Simulation summary

## Mg3SbAs5 (Cc)
DFT-r2SCAN results
formation energy referenced to the Cmce phases of MgSb2 and MgAs2: 16.12 meV atom⁻¹